With r2SCAN+rVV10, we obtain for PbYBiZrO6 (space group Pc) a mass density of 7.69 g/cm³, a formation energy with respect to competing phases of 52 meV atom⁻¹ and a cohesive energy per atom of 5.96 eV/atom. Calculations on orthorhombic MgCd2In2As2Se2S (space group Imm2) with r2SCAN yield a mass density of 4.95 g/cm³, a formation energy with respect to competing phases of 39 meV atom⁻¹ and a cohesive energy per atom of 3.00 eV/atom. With r2SCAN+rVV10, we obtain for monoclinic Cd5P2I4 (space group Cm) a mass density of 5.01 g/cm³, a formation energy with respect to competing phases of 12 meV atom⁻¹ and a cohesive energy per atom of 2.23 eV/atom. Calculations on W15O37N3 (space group C2/m) with r2SCAN yield a mass density of 7.64 g/cm³, a formation energy with respect to competing phases of 46 meV atom⁻¹, a cohesive energy per atom of 6.45 eV/atom and a DOS at E_F of 0.19 per eV per atom. With r2SCAN, we obtain for tetragonal LiUN2 (space group I4_1/amd) a mass density of 8.49 g/cm³, a formation energy with respect to competing phases of -55 meV atom⁻¹ and a cohesive energy per atom of 5.58 eV/atom. Calculations on Tc6IrSi (space group P-6) with r2SCAN yield a mass density of 12.03 g/cm³, a cohesive energy per atom of 6.37 eV/atom and a DOS at E_F of 0.639 per eV per atom. Calculations on ReAlSi (space group P4/nmm) with r2SCAN+rVV10 yield a mass density of 9.94 g/cm³ and a cohesive energy per atom of 6.04 eV/atom. Calculations on monoclinic LiMoF4 (space group P2_1/c) with r2SCAN+U+rVV10 yield a mass density of 4.21 g/cm³ and a formation energy with respect to competing phases of 14 meV atom⁻¹.